Calculated properties

Within r2SCAN+rVV10, MoCl5 adsorbed on a full inhibitor layer of ethanethiol (bound by EtSH → C2H5S* + ½ H2; 5.0 per nm²) on pristine TiN(100) (supercell area of 1.78 nm²) (remark: its electronic state is in doubt; the adsorbed precursor is ionized, so this holds only at about one per cell) is found to have a nearest-neighbour distance from the molecule's Cl to inhibitor H of 2.72 Å, a height of the precursor's Mo relative to the undisturbed layer's topmost non-H atom of 2.6 Å and a net QTAIM (Bader) charge of the adsorbed species of -0.57 e.

Within HSE06-D3(BJ)//r2SCAN+rVV10, the reaction [C6H6N]* + Hf(OiPr)4 → OiPr* + [C6H6N]Hf(OiPr)3 (Hf(OiPr)4 = tetraisopropoxohafnium) at a full inhibitor layer of aniline (bound by aniline + OH* → C6H6N* + H2O; 4.2 per nm²), less one molecule per cell, on amorphous HfO2 with 6.7 OH per nm² (1.19 nm² cell) (remark: not checked against measurements; in the adsorbed product the ligand only bridges to the surface; one patch of a glass that a learned potential made) is found to have a reaction energy from the separated reactants to the adsorbed products of -0.64 eV.